rSCAN run on ordered Sn0.5Si0.5O2 (Cmmm, no. 65), neutral Si-site vacancy, biaxial ε_∥ = +0.8% on (001) ≡ {001}_tet, 24 atoms/cell, μ_i from the pure elements (remark: doubtful: it includes the strain energy of another functional's geometry) finished: formation energy = 14.15 eV